First-principles data

Within r2SCAN+rVV10, C24H20Cl2CuN4O4 (No. 2) is found to have a VBM offset between the two spin channels of 0.17 eV and an absolute difference between majority- and minority-spin CBM energies of 0.36 eV.